Simulation summary

Ta2IrAl5 (C2/m), +2.4% uniaxial strain along [010]; HSE; volume per atom 16.0 Å³/atom
TaRuCoNi (Pmmm); GGA-PBEsol; softest optical mode frequency at q = 0 (negative if unstable) 145.5 cm^-1
Ta2AuAl (I4/mmm); PET-MAD-S 1.6 (machine-learned potential); volume per atom 16.6 Å³/atom
CdSn2S3 (I4/mmm); GGA-PBEsol; DOS near EF (about ±0.2 eV) 0.066 states/eV per atom
Ba2Mg2SiGe (Pmc21); r²SCAN+D3(BJ); volume per atom 27.7 Å³/atom
Cu2PbSnSeTe3 (Ama2), on the lattice of Cu2CdSnSeTe3; HSE; calculated band gap 1.09 eV
CrPt2In (P4/mmm), -1.2% biaxial strain in the (001) plane; PBEsol+DMFT; largest long-lived d-shell local moment in the paramagnetic state 4.214 μ_B; largest instantaneous d-shell magnetic moment 4.319 μ_B
ScTa2Ga4 (I4/mmm); HSE; volume per atom 17.2 Å³/atom
Ca3SnF2 (Cmcm); DFT-LDA (remark: doubtful: it includes the strain energy of another functional's geometry); E_form -2.46 eV/atom
Ge2SSe, sheet; HSE06@PBE; calculated band gap 1.50 eV
Mn4NiIr3 (I4/mmm); rMS-RPBEl; magnetic moment 2.12 μB per atom
KFeSe2 (C2/c), +1.5% biaxial strain in the (001) plane; r²SCAN; magnetic moment 0.00 μB per atom